DFT results

trigonal FeCoO2 in P3m1 by DFT (PBEsol) => density of states within about 0.4 eV of the Fermi level 1.033 states/eV per atom, spin polarisation near the Fermi level -68.36 %, largest spin moment on one atom 3.629 μB
trigonal CsAu3O2 in P-3m1, -0.75% biaxial strain parallel to (10-10) by DFT (PBE) => strain normal to the (10-10) plane 0.663 %
NiTeSe in P3m1 by WC => density of states within about 0.2 eV of the Fermi level 0.482 states/eV per atom, mean Fermi velocity 5.503 10⁵ m/s
monoclinic W2NbGe2Si4 in C2/m by MS2 => density of states within about 0.2 eV of the Fermi level 0.280 states/eV per atom
hexagonal copper(II) selenide (CuSe) in P6_3mc by vdW-DF-cx => density of states within about 0.2 eV of the Fermi level 0.766 states/eV per atom, mean Fermi velocity 4.649 10⁵ m/s, energy relative to the P63/mmc structure 23.01 meV/atom
rhombohedral InGaO3 in R3c by PET-OMAD-S (machine-learned potential) (remark: without LO-TO splitting) => highest zone-center phonon frequency 626 cm⁻¹
NbMoSe3Te in P3m1, +2% biaxial strain in the (0001) plane by rev-vdW-DF2 => density of states within about 0.2 eV of the Fermi level 0.570 states/eV per atom, energy relative to the unstrained cell 8.894 meV/atom, mean in-plane stress, positive in tension 3.302 GPa
monoclinic ordered Hf0.5Zr0.5O2 in Pc by DFT (PBE) => hole mass (harmonic mean over directions) 1.831 m_e